Calculated properties

rev-vdW-DF2 gives HCO* on PhEt-covered Mo(321) (1.2 PhEt nm⁻²) (1.67 nm² cell, PhEt: ethylbenzene) (remark: this method missed its lab check on clean surfaces; the clean surface's cell may differ in width) an adsorption energy difference from the bare surface (positive if weaker) of 0.01 eV. RPBE//rev-vdW-DF2 gives (CH3)2NNH2 on Ir(111) with 1.9 preadsorbed MeCp ligands per nm² (lateral cell area: 1.61 nm²) (remark: the same calculation in rev-vdW-DF2 missed its lab check on clean surfaces; the clean surface's cell may differ in width) an adsorption energy difference from the bare surface (positive if weaker) of 0.48 eV. RPBE//rev-vdW-DF2 gives SiHCl2 adsorbed on Co/Si-terminated CoSi(100) precovered with 3.2 Me-amd per nm² (1.56 nm² cell, Me-amd: N,N'-dimethylacetamidinate) (remark: the same calculation in rev-vdW-DF2 missed its lab check on clean surfaces; the layer has a lower arrangement that the search missed; the clean surface's cell may differ in width) an adsorption energy difference from the bare surface (positive if weaker) of 1.65 eV. RPBE//rev-vdW-DF2 predicts that atomic N adsorbed on Ru(0001) precovered with 1.9 (MeCp) per nm² (surface cell area 1.59 nm²) (remark: the same calculation in rev-vdW-DF2 missed its lab check on clean surfaces; the clean surface's cell may differ in width) has an adsorption energy difference from the bare surface (positive if weaker) of -0.01 eV. RPBE//rev-vdW-DF2 predicts that adsorbed N$_2$ on the rhodium (111) surface already bearing 1.9 methylcyclopentadienyl groups per square nanometer (surface cell area 1.57 nm²) (remark: the same calculation in rev-vdW-DF2 missed its lab check on clean surfaces; the clean surface's cell may differ in width) has an adsorption energy difference from the bare surface (positive if weaker) of 0.05 eV.